Simulation summary

We ran rev-vdW-DF2 on the reaction cyclo[CCH(O)CHCCHCH]* → CHCCHCHCCHO* on W(110) (remark: this method missed its lab check) and found that its E$_a$ from the adsorbed reactant is 0.29 eV. We ran rev-vdW-DF2 on CCHC* dissociation into CHC* and C* on Ru(10$\bar{1}$5) (remark: this method missed its lab check) and found that its E$_a$ from the adsorbed reactant is 0.79 eV. When CH$_3$C(C)CH$_3$* → CH$_3$C(C)CH$_2$* + H* on Al/Co-terminated CoAl(110) is calculated with optB88-vdW//rev-vdW-DF2 (remark: the same calculation in rev-vdW-DF2 missed its lab check), the E$_a$ from the adsorbed reactant is 1.07 eV. When the surface reaction CHCCHCO_ads → CCCHCO_ads + H_ads on single-crystal Co(0001) is calculated with rev-vdW-DF2 (remark: this method missed its lab check), the E$_a$ from the adsorbed reactant is 1.03 eV and the E$_a$,app (from the gas-phase reactant) is -2.90 eV. We ran r2SCAN+rVV10//rev-vdW-DF2 on the reaction Ir(acac)(CO)2* → Ir(CH3C(O)CC(CH3)O)(CO)2* + H* on Ir(111) precovered with 2.5 acac per nm² (1.61 nm² cell, acac: acetylacetonate) (remark: the same calculation in rev-vdW-DF2 missed its lab check on clean surfaces' barriers) and found that its E$_a$ from the adsorbed reactant is 0.68 eV, its E$_a$,app (from the gas-phase reactant) is -1.40 eV and its transition-state energy relative to that on the clean surface, both referenced to the gas phase is 1.17 eV. When CH₃CNC* → CH₂CNC* + H* on Rh(111) is calculated with optB88-vdW//rev-vdW-DF2 (remark: the same calculation in rev-vdW-DF2 missed its lab check), the E$_a$ from the adsorbed reactant is 0.74 eV. We ran optB88-vdW//rev-vdW-DF2 on formation of cyclo[C(CH$_2$CH$_3$)CH$_2$CH$_2$CH$_2$CH$_2$CH]* and H* from cyclo[C(CH$_2$CH$_3$)CH$_2$CH$_2$CH$_2$CH$_2$CH$_2$]* on the Mo(111) facet (remark: the same calculation in rev-vdW-DF2 missed its lab check) and found that its E$_a$ from the adsorbed reactant is 0.37 eV. We ran r2SCAN+rVV10//rev-vdW-DF2 on the dissociation of CH$_2$CC* into CH$_2$C* and C* on Mo/N-terminated β-Mo$_2$N(001) (remark: the same calculation in rev-vdW-DF2 missed its lab check; the program warned about an electronic state) and found that its E$_a$ from the adsorbed reactant is 1.85 eV. When SiClN(CH$_3$)$_2$* → SiN(CH$_3$)$_2$* + Cl* on Ni/Si-terminated NiSi(111) is calculated with r2SCAN+rVV10//rev-vdW-DF2 (remark: the same calculation in rev-vdW-DF2 missed its lab check; the surface itself rearranges), the E$_a$ from the adsorbed reactant is 0.63 eV. We ran optB88-vdW//rev-vdW-DF2 on CH$_3$CO* ⟶ CH$_2$CO* + H* at the Si-terminated (011) facet of IrSi (lattice constants b < a < c) (remark: the same calculation in rev-vdW-DF2 missed its lab check) and found that its E$_a$ from the adsorbed reactant is 1.22 eV. When SiCl_ads → Cl_ads + Si_ads on tetragonal-phase WSi$_2$(112), Si-terminated is calculated with r2SCAN+rVV10//rev-vdW-DF2 (remark: the same calculation in rev-vdW-DF2 missed its lab check), the E$_a$ from the adsorbed reactant is 0.39 eV. We ran RPBE//rev-vdW-DF2 on the reaction Al(CH3)Br* → Al(CH3)* + Br* on Al-terminated Al3Ti(110) and found that its E$_a$ from the adsorbed reactant is 0.13 eV. We ran r2SCAN+rVV10//rev-vdW-DF2 on the reaction SiCl3OH* → SiCl2OH* + Cl* on Si-terminated hexagonal MoSi2(10-11) (remark: the same calculation in rev-vdW-DF2 missed its lab check) and found that its E$_a$ from the adsorbed reactant is 1.03 eV and its E$_a$,app (from the gas-phase reactant) is 0.46 eV. When the reaction CH3* → CH2* + H* on Si-terminated NiSi2(111) is calculated with optB88-vdW//rev-vdW-DF2 (remark: the same calculation in rev-vdW-DF2 missed its lab check), the E$_a$ from the adsorbed reactant is 1.93 eV. When surface decomposition of HCO* to CO* + H* on the Si termination of Mo$_3$Si(110) is calculated with rev-vdW-DF2 (remark: this method missed its lab check; the saddle is mainly another motion than the bond's breaking), the E$_a$ from the adsorbed reactant is 0.51 eV. When the reaction Ru(cyclo[CCHCHCHCH])(Cp)* → Ru(Cp)* + cyclo[CCHCHCHCH]* on Ru/Si-terminated CsCl-type RuSi(110) is calculated with optB88-vdW//rev-vdW-DF2 (remark: the same calculation in rev-vdW-DF2 missed its lab check; the saddle has no imaginary mode on a rigid slab; the barrier may be too low, as DFT didn't follow the whole path), the E$_a$ from the adsorbed reactant is 1.09 eV. We ran r2SCAN+rVV10//rev-vdW-DF2 on the reaction Al(C2H5)2(Cp)* → Al(C2H5)2* + (Cp)* on Al/Sc-terminated Al3Sc(111) (remark: the same calculation in rev-vdW-DF2 missed its lab check) and found that its E$_a$ from the adsorbed reactant is 0.25 eV and its E$_a$,app (from the gas-phase reactant) is -1.43 eV. We ran rev-vdW-DF2 on Ti(NH$_2$)F* → Ti(NH)F* + H* on N/Ti-terminated TiN(100) (remark: this method missed its lab check; the barrier may be too low, as DFT didn't follow the whole path) and found that its E$_a$ from the adsorbed reactant is 0.82 eV. We ran optB88-vdW//rev-vdW-DF2 on Ta(NH$_3$)Br$_3$(ads) → TaBr$_3$(ads) + NH$_3$(ads) on ε-TaN(10$\bar{1}$1) (N termination) (remark: the same calculation in rev-vdW-DF2 missed its lab check) and found that its E$_a$ from the adsorbed reactant is 0.88 eV. When the reaction Al(N(CH3)2)2(Cp)* → Al(N(CH3)2)(Cp)* + N(CH3)2* on Al-terminated γ-TiAl(110) is calculated with r2SCAN+rVV10//rev-vdW-DF2 (remark: the same calculation in rev-vdW-DF2 missed its lab check; the slab's lower magnetic state isn't used), the E$_a$ from the adsorbed reactant is 0.45 eV and the E$_a$,app (from the gas-phase reactant) is -2.33 eV. When the dissociation of adsorbed CH$_2$C(O)CHCC into adsorbed CCCHCO and CH$_2$ on the Si-terminated CoSi$_2$(111) surface is calculated with rev-vdW-DF2 (remark: this method missed its lab check), the E$_a$ from the adsorbed reactant is 1.28 eV. When HfNBr$_2$* → HfBr$_2$* + N* on the Hf/N-terminated HfN(100) surface is calculated with RPBE//rev-vdW-DF2 (remark: the program warned about an electronic state), the E$_a$ from the adsorbed reactant is 3.15 eV. We ran optB88-vdW//rev-vdW-DF2 on the reaction Cu(CH3)* → Cu* + CH3* on Al-terminated θ-CuAl2(001) (remark: the same calculation in rev-vdW-DF2 missed its lab check; the saddle has no imaginary mode on a rigid slab) and found that its E$_a$ from the adsorbed reactant is 0.24 eV.